Computed values

With HSE06 hybrid DFT, we obtain for the (F<sub>O</sub>–H<sub>i</sub>) defect complex in hafnium silicate (HfSiO<sub>4</sub>) (I4<sub>1</sub>/amd, #141) (charge -1, spin 1/2, about C1 symmetry, nucleus: Hf with 7 O at 2.16 to 2.34 Å and 1 F at 2.26 Å, with the most spin) (remark: hardly checked against measurements for such a metal; this charge is never the stable one; the orbital term is left out, and may be large; the isotropic part lacks core polarization) an isotropic component of the ¹⁷⁷Hf hyperfine tensor of -32.1 MHz and a dipolar ¹⁷⁷Hf hyperfine coupling constant T (A∥ = a<sub>iso</sub> + 2T) of -14.8 MHz.
With DD-PBE0 on HSE06 geometries, we obtain for the (Sr<sub>Hf</sub>–Sr<sub>Hf</sub>) defect complex in ordered Hf<sub>0.5</sub>Zr<sub>0.5</sub>O<sub>2</sub> (Pc, #7) (polar orthorhombic phase, Hf and Zr in alternate (001) planes, charge -1, spin 1/2, about C1 symmetry, nucleus: Hf with 7 O at 2.03 to 2.22 Å, 2.11 Å from the atom with the most spin) (remark: this charge is never the stable one; the isotropic part lacks core polarization) an isotropic component of the ¹⁷⁷Hf hyperfine tensor of -23.3 MHz and a dipolar ¹⁷⁷Hf hyperfine coupling constant T (A∥ = a<sub>iso</sub> + 2T) of -0.76 MHz.
With r2SCAN on HSE06 geometries, we obtain for the (La<sub>Hf</sub>–Cu<sub>i</sub>) defect complex in monoclinic hafnium oxide (charge +1, spin 1/2, about C1 symmetry, nucleus: Hf with 7 O at 2.05 to 2.23 Å and 1 Cu at 2.56 Å, 2.56 Å from the atom with the most spin) (remark: hardly checked against measurements for such a metal; the isotropic part lacks core polarization) an isotropic component of the ¹⁷⁷Hf hyperfine tensor of -6.12 MHz and a dipolar ¹⁷⁷Hf hyperfine coupling constant T (A∥ = a<sub>iso</sub> + 2T) of -0.30 MHz.
Calculations on the (Hf<sub>Al</sub>–Ti<sub>Al</sub>) defect complex in wurtzite aluminum nitride (P6<sub>3</sub>mc, #186) (charge -1, spin 3/2, about C1 symmetry, nucleus: Hf with 4 N at 2.02 to 2.15 Å, part of the defect, 2.75 Å from the atom with the most spin) with PBEsol on HSE06 geometries (remark: hardly checked against measurements for such a metal; the ground state is unsure; the orbital term is left out, and may be large; the isotropic part lacks core polarization) yield an isotropic component of the ¹⁷⁷Hf hyperfine tensor of 45.7 MHz and a dipolar ¹⁷⁷Hf hyperfine coupling constant T (A∥ = a<sub>iso</sub> + 2T) of 8.92 MHz.
With HSE06 hybrid DFT, we obtain for the (Ge<sub>Al</sub>–Hf<sub>Al</sub>) defect complex in sapphire (alumina) (charge +1, spin 1/2, about C3 symmetry, nucleus: Hf with 6 O at 2.03 to 2.06 Å, part of the defect, 2.78 Å from the atom with the most spin) (remark: this charge is never the stable one; the isotropic part lacks core polarization) an isotropic component of the ¹⁷⁷Hf hyperfine tensor of -15.1 MHz and a dipolar ¹⁷⁷Hf hyperfine coupling constant T (A∥ = a<sub>iso</sub> + 2T) of 0.43 MHz.
Calculations on the (Hf<sub>Y</sub>–N<sub>O</sub>) defect complex in cubic yttrium oxide (charge -1, spin 1/2, on the Y site with 6 O at a mean 2.28 Å, about C1 symmetry, nucleus: Hf with 1 N at 2.03 Å and 5 O at 2.09 to 2.35 Å, part of the defect, 3.58 Å from the atom with the most spin) with DD-PBE0 on HSE06 geometries (remark: hardly checked against measurements for such a metal; the isotropic part lacks core polarization) yield an isotropic component of the ¹⁷⁷Hf hyperfine tensor of 10.3 MHz and a dipolar ¹⁷⁷Hf hyperfine coupling constant T (A∥ = a<sub>iso</sub> + 2T) of -0.11 MHz.